First-principles data

O2 Sc1 Se1 Y1 in P2_1/m, calculated at 300 K; r2SCAN meta-GGA; grain-interior phonon thermal conductivity parallel to a at 100 nm grain size 3.1 W/m-K; lattice thermal conductivity along the b axis within a single 100 nm grain 7.7 W/m-K; κ_L ∥ c (within one 100 nm grain) 4.5 W/m-K
F6 Ga1 In1 Ni1 in P312, calculated at 300 K; r2SCAN+U; grain-interior phonon thermal conductivity parallel to a at 100 nm grain size 1.6 W/m-K; lattice thermal conductivity along the b axis within a single 100 nm grain 1.6 W/m-K; κ_L ∥ c (within one 100 nm grain) 0.41 W/m-K
Ca1 Ir1 O6 Sc1 in P-31c, calculated at 600 K; r2SCAN meta-GGA; grain-interior phonon thermal conductivity parallel to a at 100 nm grain size 2.2 W/m-K; lattice thermal conductivity along the b axis within a single 100 nm grain 2.2 W/m-K; κ_L ∥ c (within one 100 nm grain) 1.4 W/m-K
O6 Sc1 Sr2 Ta1 in P2_1/c, calculated at 600 K; r2SCAN meta-GGA; grain-interior phonon thermal conductivity parallel to a at 100 nm grain size 1.8 W/m-K; lattice thermal conductivity along the b axis within a single 100 nm grain 1.9 W/m-K; κ_L ∥ c (within one 100 nm grain) 1.8 W/m-K
LaI3 in Cmcm, at 600 K; r2SCAN+rVV10; grain-interior phonon thermal conductivity parallel to a at 100 nm grain size 0.87 W/m-K; lattice thermal conductivity along the b axis within a single 100 nm grain 0.20 W/m-K; κ_L ∥ c (within one 100 nm grain) 0.77 W/m-K
Ag2 O7 P2 in C2/c, calculated at 300 K; r2SCAN meta-GGA; grain-interior phonon thermal conductivity parallel to a at 100 nm grain size 2.5 W/m-K; lattice thermal conductivity along the b axis within a single 100 nm grain 1.6 W/m-K; κ_L ∥ c (within one 100 nm grain) 2.1 W/m-K
Bi3 Ga1 S6 in Cmc2_1, calculated at 300 K; r2SCAN+rVV10; grain-interior phonon thermal conductivity parallel to a at 100 nm grain size 0.58 W/m-K; lattice thermal conductivity along the b axis within a single 100 nm grain 0.48 W/m-K; κ_L ∥ c (within one 100 nm grain) 0.69 W/m-K
BaBi2Mo4O16 in C2/c, at 300 K; r2SCAN meta-GGA; grain-interior phonon thermal conductivity parallel to a at 100 nm grain size 1.2 W/m-K; lattice thermal conductivity along the b axis within a single 100 nm grain 1.1 W/m-K; κ_L ∥ c (within one 100 nm grain) 0.82 W/m-K
La3Si2O8F in C2/c, at 600 K; r2SCAN meta-GGA; grain-interior phonon thermal conductivity parallel to a at 100 nm grain size 1.2 W/m-K; lattice thermal conductivity along the b axis within a single 100 nm grain 1.2 W/m-K; κ_L ∥ c (within one 100 nm grain) 1.5 W/m-K
AgIn2AsTe2 in I-4m2, at 300 K; r2SCAN+rVV10; grain-interior phonon thermal conductivity parallel to a at 100 nm grain size 1.7 W/m-K; lattice thermal conductivity along the b axis within a single 100 nm grain 1.7 W/m-K; κ_L ∥ c (within one 100 nm grain) 0.75 W/m-K
Ga2 O9 Y4 in P2_1/c, calculated at 300 K; r2SCAN meta-GGA; grain-interior phonon thermal conductivity parallel to a at 100 nm grain size 2.3 W/m-K; lattice thermal conductivity along the b axis within a single 100 nm grain 1.9 W/m-K; κ_L ∥ c (within one 100 nm grain) 1.8 W/m-K
Mg1 S2 Zn1 in P-4m2, calculated at 300 K; r2SCAN meta-GGA; grain-interior phonon thermal conductivity parallel to a at 100 nm grain size 10 W/m-K; lattice thermal conductivity along the b axis within a single 100 nm grain 10 W/m-K; κ_L ∥ c (within one 100 nm grain) 6.0 W/m-K